## Al8SbAs7 (space group F-43m), O on As's site, site 24g at 0.5 0.25 0.25, in the growth that favours it most
r2SCAN with HSE06 band edges results
remark: further charges may be stable
E_form (EF at midgap): 2.82 eV

## alpha-quartz SiO2 (space group P3221), Hf on Si's site next to a vacancy of Si
HSE06 hybrid DFT results
remark: Hf_Si–v_Si can rearrange into a lower defect
metastable charge-state transition level (3-/2-) referenced to the VBM: 5.97 eV
metastable charge-state transition level (3-/2-) under the CBM: 1.81 eV